DFT results

## Ta6S (P-1)
DFT (r2SCAN) results
Ta root mean square displacement (1D RMSD) at 298 K: 0.062 Å
S root mean square displacement (1D RMSD) at 298 K: 0.070 Å

## trigonal calcium zinc oxide CaZn₇O₈ (P3m1)
DFT (r2SCAN) results
remark: signs depend on the cell's orientation
nonlinear optical coefficient d33: -16.7 pm/V
nonlinear optical coefficient d31: 4.42 pm/V
nonlinear optical coefficient d22: -1.79 pm/V

## trigonal Mo2 S2 Se4 W1 (P3m1), holes
HSE06 + SOC results
absolute Seebeck coefficient S(T = 600 K) at doping level N = 1e+18 cm⁻³: 617 uV/K
absolute Seebeck coefficient S(T = 600 K) at doping level N = 1e+19 cm⁻³: 420 uV/K
absolute Seebeck coefficient S(T = 600 K) at doping level N = 1e+20 cm⁻³: 232 uV/K
absolute Seebeck coefficient S(T = 600 K) at doping level N = 1e+21 cm⁻³: 82 uV/K

## orthorhombic Cu1 S2 Sc1 Se1 Sn1 (Cmcm)
DFT (r2SCAN) results
remark: has imaginary modes
optical dielectric constant: 11.7
refractive index (RI): 3.42
Δn: 0.255
below-bandgap Fresnel reflectance: 0.300
optical polarizability: 23.1 Å³ per formula unit
highest polar LO phonon frequency: 319 cm^-1

## rhombohedral rubidium europium oxide RbEuO₂ (R3̄m), at 600 kelvin
DFT (r2SCAN) results
κL along a: 3.7 W/m-K
lattice contribution to the b-axis thermal conductivity: 3.7 W/m-K
lattice thermal conductivity along the c axis: 1.8 W/m-K

## orthorhombic thallium bromide TlBr (Cmcm), holes
HSE06 + SOC results
absolute Seebeck coefficient S(T = 900 K) at doping level N = 1e+18 cm⁻³: 622 uV/K
absolute Seebeck coefficient S(T = 900 K) at doping level N = 1e+19 cm⁻³: 425 uV/K
absolute Seebeck coefficient S(T = 900 K) at doping level N = 1e+20 cm⁻³: 240 uV/K
absolute Seebeck coefficient S(T = 900 K) at doping level N = 1e+21 cm⁻³: 115 uV/K

## tetragonal Cd1 P4 Si2 Zn1 (I4̄)
r2SCAN + SOC results
ni(900 K): 2.6e+15 cm⁻³

## monoclinic strontium vanadium oxide Sr₄V₄O₁₁ (Pm)
r2SCAN+U and HSE06 results
elastic constant C44: 78.6 GPa
elastic constant C55: 73.0 GPa
elastic constant C66: 88.8 GPa
elastic constant C15: 11.2 GPa
elastic constant C25: 12.0 GPa
elastic constant C35: 10.2 GPa

## monoclinic Bi3 Sb1 Se6 (P2₁/m)
r2SCAN + SOC results
remark: The undoped crystal's own electrons and holes change the coefficient by 10 μV/K or more up to 10¹⁸ per cm³ at 600 K and up to 10¹⁹ at 900 K, and the second set's often at heavier doping and lower temperature too. Those values, of which some even have their sign reversed, hang on the gap, and on giving electrons and holes the same relaxation time. r2SCAN usually makes a gap too narrow. HSE06 gives these bands a gap of 0.86 eV
Seebeck coefficient α (undoped, direction of maximum σ, T = 600 K): -399 uV/K
Seebeck coefficient α (undoped, direction of maximum σ, T = 900 K): -271 uV/K
Seebeck coefficient α without doping (second most conductive axis, T = 600 K): -276 uV/K
Seebeck coefficient α without doping (second most conductive axis, T = 900 K): -184 uV/K
zero-doping Seebeck coefficient at 600 K in the third most conductive principal direction: -187 uV/K
zero-doping Seebeck coefficient at 900 K in the third most conductive principal direction: -138 uV/K

## tetragonal scandium zirconium molybdenum oxide ScZrMoO₆ (P4₂nm), at 600 kelvin
r2SCAN+U results
median mean free path of heat carriers: 4.5 nm
median velocity of the phonons responsible for heat conduction: 3.7 km/s
median phonon scattering time for heat-carrying modes: 1.3 ps

## tetragonal Na₃PS₄ (P4̄2₁c)
DFT (r2SCAN) results
elastic constant C11: 52.4 GPa
elastic constant C12: 11.0 GPa
elastic constant C13: 17.6 GPa
elastic constant C33: 42.8 GPa
elastic constant C44: 1.1 GPa
elastic constant C66: 13.4 GPa

## triclinic C₁₂H₂₄MgO₂ (P1̄), holes
r2SCAN + SOC results
remark: The holes are so heavy that they may hop rather than move in bands, which the calculation assumes
absolute Seebeck coefficient S(T = 900 K) at doping level N = 1e+18 cm⁻³: 725 uV/K
absolute Seebeck coefficient S(T = 900 K) at doping level N = 1e+19 cm⁻³: 527 uV/K
absolute Seebeck coefficient S(T = 900 K) at doping level N = 1e+20 cm⁻³: 327 uV/K
absolute Seebeck coefficient S(T = 900 K) at doping level N = 1e+21 cm⁻³: 126 uV/K

## spinel MgGa2O4 (Fd-3m)
DFT (r2SCAN) results
average self-force constant of Mg: 206 N/m
average self-force constant of Ga: 291 N/m
average self-force constant of O: 232 N/m

## rhombohedral bismuth indium telluride Bi₃InTe₆ (R3m), at 300 kelvin
r2SCAN+rVV10 results
median mean free path of heat carriers: 12 nm
median velocity of the phonons responsible for heat conduction: 1.2 km/s
median phonon scattering time for heat-carrying modes: 11 ps

## hexagonal strontium vanadium oxide Sr₅V₃O₁₃ (P6₃/m)
DFT (r2SCAN) results
Sr root mean square displacement (1D RMSD) at 0 K: 0.043 Å
V root mean square displacement (1D RMSD) at 0 K: 0.039 Å
O root mean square displacement (1D RMSD) at 0 K: 0.067 Å

## rhombohedral copper indium aluminum sulfide CuInAl₄S₈ (R3m), at 600 kelvin
DFT (r2SCAN) results
median mean free path of heat carriers: 40 nm
median velocity of the phonons responsible for heat conduction: 3.3 km/s
median phonon scattering time for heat-carrying modes: 8.9 ps

## BaAg2SnTeS3 (P1)
r2SCAN+rVV10 and r2SCAN results
remark: signs depend on the cell's orientation
piezoelectric stress coefficient e21: 0.02 C/m2
piezoelectric stress coefficient e22: -0.48 C/m2
piezoelectric stress coefficient e23: 0.17 C/m2
piezoelectric stress coefficient e24: 0.09 C/m2
piezoelectric stress coefficient e25: 0.07 C/m2
piezoelectric stress coefficient e26: 0.29 C/m2

## olivine-type CaYGaO₄
DFT (r2SCAN) results
static k value: 10.6

## HfTe4 (P4/mcc)
PBEsol + SOC results
ħω_ph at 50% of cumulative ρ(77 K): 9.6 meV

## tetragonal Cu1 F1 S1 Sr1 (P4/nmm)
DFT (r2SCAN) results
F_vib including zero-point energy at 50 K: 33 meV atom⁻¹
F_vib including zero-point energy at 100 K: 29 meV atom⁻¹
F_vib including zero-point energy at 200 K: 10 meV atom⁻¹
F_vib including zero-point energy at 298 K: -20 meV atom⁻¹
F_vib including zero-point energy at 600 K: -153 meV atom⁻¹
F_vib including zero-point energy at 1000 K: -388 meV atom⁻¹

## tetragonal yttrium silver antimonide YAgSb₂ (P4/nmm)
DFT (r2SCAN) results
Tc assuming an effective Coulomb repulsion μ* of 0.10: 0.18 K
Tc assuming an effective Coulomb repulsion μ* of 0.16: 0.00 K

## orthorhombic ordered Ga₀.₂Al₀.₈Sb (Imm2), holes
HSE06 + SOC results
absolute Seebeck coefficient S(T = 600 K) at doping level N = 1e+18 cm⁻³: 521 uV/K
absolute Seebeck coefficient S(T = 600 K) at doping level N = 1e+19 cm⁻³: 326 uV/K
absolute Seebeck coefficient S(T = 600 K) at doping level N = 1e+20 cm⁻³: 150 uV/K
absolute Seebeck coefficient S(T = 600 K) at doping level N = 1e+21 cm⁻³: 52 uV/K

## hexagonal Cu1 Er3 S7 Si1 (P6₃)
DFT (r2SCAN) results
maximum thickness-shear-mode (TSM) coupling coefficient k²: 23.4 %
largest thin-film piezoelectric coefficient e31,f: 1.68 C/m2
max. energy harvesting FoM: 15.4 GPa

## Ga2(SeO4)3 (R-3)
DFT (r2SCAN) results
heat capacity per unit mass at constant volume and 298 K: 0.532 kJ/(kg K)